Computed values

Gd0.25Dy0.75VO3 (Pnma), random alloy by r2SCAN+U => mean sizes of spin moments in atomic spheres without the 4f moments of Dy (Gd) 6.84 μB, mean sizes of spin moments in atomic spheres without the 4f moments of Dy (V) 1.51 μB